First-principles data

We ran RPBE//r²SCAN+rVV10 on WF6 adsorbed on bare TiN(100) surface (1.16 nm² cell) (remark: not checked against measurements) and found that its molecular E_ads, negative for exothermic adsorption is -1.33 eV.

When dicarbonyl(cyclopentadienyl)(ethyl)ruthenium adsorbed on a full inhibitor layer of (dimethylamino)trimethylsilane (bound by SiMe3(NMe2) + H* → SiC3H9* + C2H7N; 0.7 per nm²) on methylated amorphous SiO2 with 2.8 Si-CH3/nm² and 1.4 OH/nm² (model of SiOCH) (1.45 nm² cell) is calculated with HSE06-D3(BJ)//r²SCAN+rVV10 (remark: not checked against measurements; one patch of a glass that a learned potential made; the slab may have a lower form), the molecular E_ads, negative for exothermic adsorption is -0.70 eV.

When RuO4 adsorbed on a full inhibitor layer of isopropanol (bound by iPrOH → C3H7O* + ½ H2; 3.8 per nm²), less one molecule per cell, on clean Ru(0001) (1.57 nm² cell) is calculated with r²SCAN+rVV10 (remark: not checked against measurements), the molecular E_ads, negative for exothermic adsorption is -4.66 eV.

We ran r²SCAN+rVV10 on HfCl4 adsorbed on a full inhibitor layer of HCOOH (bound by HCOOH + NH2* → CHO2* + NH3; 4.3 per nm²) on amorphous Si3N4 with 4.3 NH2 and 4.3 NH per nm² (1.16 nm² cell) (remark: not checked against measurements; one patch of a glass that a learned potential made; the slab has a lower form) and found that its molecular E_ads, negative for exothermic adsorption is -1.64 eV.

We ran optB88-vdW//r²SCAN+rVV10 on bis(ethylcyclopentadienyl)ruthenium adsorbed on a full inhibitor layer of ethanol (bound by EtOH → C2H5O* + ½ H2; 4.7 per nm²) on clean Cu(111) (1.48 nm² cell) (remark: not checked against measurements) and found that its molecular E_ads, negative for exothermic adsorption is -0.75 eV.

When (cyclopentadienyl)tris(dimethylamido)hafnium adsorbed on a full inhibitor layer of ethanol (bound by EtOH + OH* → C2H5O* + H2O; 5.9 per nm²), less one molecule per cell, on amorphous HfO2 surface bearing 6.7 OH groups per nm² (1.19 nm² cell) is calculated with ωB97M-V//r²SCAN+rVV10 (remark: not checked against measurements; one patch of a glass that a learned potential made), the molecular E_ads, negative for exothermic adsorption is -1.08 eV.

We ran optB88-vdW//r²SCAN+rVV10 on 1-hexyne adsorbed on bare W(110) (1.13 nm² cell) (remark: not checked against measurements) and found that its molecular E_ads, negative for exothermic adsorption is -4.44 eV.

When MoO2Cl2 adsorbed on a full inhibitor layer of trichloro(propyl)silane (bound by Si(nPr)Cl3 + H* → SiC3H7Cl2* + HCl; 2.7 per nm²) on amorphous Al2O3 surface bearing 7.2 OH groups per nm² (1.11 nm² cell) is calculated with HSE06-D3(BJ)//r²SCAN+rVV10 (remark: not checked against measurements; one patch of a glass that a learned potential made; the slab has a lower form), the molecular E_ads, negative for exothermic adsorption is -0.89 eV.